Calculated properties

[PET-OMAD-S (machine-learned potential)] Al2TeSe4 in I4/m, -1% uniaxial strain along [110]: atomic volume = 25 Å³/atom
[DFT (r2SCAN)] Rh₂CdZn₃ in Cmmm, orthorhombic: softest optical mode frequency at q = 0 (negative if unstable) = 101.5 cm⁻¹
[PET-OMat-S (machine-learned potential)] AgMnInS₃ in P1, triclinic: G_VRH = 14.29 GPa, VRH Young's modulus = 39.37 GPa, ω_max(Γ) of the simulation cell = 317.0 cm⁻¹, Poisson's ratio (Voigt–Reuss–Hill average) = 0.378, polycrystalline longitudinal elastic wave velocity vl = 4.108 km s⁻¹, S-wave velocity of the polycrystalline material = 1.820 km s⁻¹
[DFT (r2SCAN)] Ca₂Se₃ in I4₁md, tetragonal: calculated band gap = 0.3 eV
[DFT-PBEsol] Sr3SeTe2 in P-3m1: c13 = 27.45 GPa, c33 = 60.74 GPa, c44 = 32.47 GPa, Poisson's ratio (Voigt–Reuss–Hill average) = 0.243, polycrystalline longitudinal elastic wave velocity vl = 3.802 km s⁻¹, S-wave velocity of the polycrystalline material = 2.215 km s⁻¹
[rSCAN] tetragonal KNbO₃, under uniaxial strain of -1.5% in the [001] direction: elastic strain energy = 1.109 meV per atom, uniaxial stress (tension positive) = -1.716 GPa
[DFT-PBEsol] ZnAl₄P₄S in R3m, rhombohedral (remark: without LO-TO splitting): maximum zone-center phonon frequency (no LO-TO splitting) = 472 cm⁻¹
[DFT (r2SCAN)] Ga₂PSb in R3m, rhombohedral, (0001) biaxial strain, ε = +1.2%: atomic volume = 25 Å³/atom
[DFT-PBEsol] LaScIn₂O₆ in R-3, rhombohedral, under uniaxial strain of -0.8% in the [11-20] direction: softest optical mode frequency at q = 0 (negative if unstable) = 104.2 cm⁻¹, ⟨ε∞⟩ = 4.250, zero-frequency electronic refractive index (directional average) = 2.062
[DFT-PBEsol] ZnSiO₃ in R3c, rhombohedral: c13 = 123.1 GPa, c33 = 386.3 GPa, c44 = 127.5 GPa, Poisson's ratio (Voigt–Reuss–Hill average) = 0.255, polycrystalline longitudinal elastic wave velocity vl = 8.916 km s⁻¹, S-wave velocity of the polycrystalline material = 5.111 km s⁻¹
[DFT-PBEsol] BiSbS2O2 in Cmcm: atomic volume = 18 Å³/atom
[DFT-PBEsol] MgHg2Zn2Se5 in Imm2: G_VRH = 18.53 GPa, VRH Young's modulus = 50.00 GPa, Poisson's ratio (Voigt–Reuss–Hill average) = 0.349, polycrystalline longitudinal elastic wave velocity vl = 3.601 km s⁻¹, S-wave velocity of the polycrystalline material = 1.732 km s⁻¹